With MACE-MPA-0 (machine-learned potential), we obtain for a neutral S interstitial in defect chalcopyrite zinc thiogallate [I-4, No. 82] (supercell size: 35 atoms, reference: pure elements) a formation energy of 1.9 eV.

Calculations on a neutral Ba-site vacancy (site 1 of 3) in monoclinic Ba3CdF8 [Pm, No. 6] (supercell size: 24 atoms, reference: pure elements) with SevenNet-l3i5 (machine-learned potential) yield a formation energy of 11.8 eV.